compound; symmetry; system; theory; remark; γ_surf [J/m²]
monoclinic Hg2Ba2LiRbSe2S2F2; No. 12; (171) surface; r²SCAN+rVV10; -; 0.41
MnAuHg; P4/nmm; (112) surface; r2SCAN; -; 0.89
orthorhombic Mo3N; No. 38; (111) surface; r2SCAN; -; 2.79
YScS3; Pnma; (101) surface; r²SCAN+rVV10; -; 0.94
rhombohedral silver niobate; No. 161; (11-20) surface; PBEsol; -; 0.85
rhombohedral Ta3Hf5N12; No. 148; (0001) surface; r2SCAN; -; 1.44
PtIn; C2/m; (010) surface; r2SCAN; -; 1.09
Ce2Ta2C3; R-3m; (0001) surface; r2SCAN; -; 0.71
tetragonal magnesium germanium nitride; No. 122; (102) surface; r2SCAN; -; 2.05
aragonite-type lanthanum borate; -; (110) surface; r2SCAN; -; 0.95
monoclinic Cd3Ba2O5; No. 12; (10-6) surface; r2SCAN; -; 0.73
spinel CdAl2S4; Fd-3m; (311) surface; r2SCAN; -; 0.61
cubic Be4CuPt3; No. 229; (310) surface; r2SCAN; -; 1.90
tetragonal SnCd14Te16; No. 111; (110) surface; r²SCAN+rVV10; -; 0.40
KTlAl2As4S10; P1; (11-1) surface; r2SCAN; may be polar; 0.28
FeCoNiGa; F-43m; (110) surface; r2SCAN; -; 1.93
rhombohedral Zr16Ca3SrC12N8; No. 166; (01-18) surface; r2SCAN; -; 1.76
orthorhombic Ag8GeS6; No. 33; (210) surface; r2SCAN; perhaps lowered by a distortion; 0.39
trigonal Pd2Ta3Hg6S6; No. 150; (0001) surface; r2SCAN; perhaps lowered by a distortion; 0.19
Ag5Al; P-62m; (0001) surface; r2SCAN; -; 0.97
cubic Os2TaZr; No. 225; (110) surface; r²SCAN+rVV10; -; 2.24
tetragonal Bi2B3Br3; No. 140; (114) surface; r²SCAN+rVV10; perhaps lowered by a distortion; 0.17
ScIr2Al; Fm-3m; (210) surface; r2SCAN; -; 2.46
Ru2GaP; P21; (101) surface; r²SCAN+rVV10; -; 2.19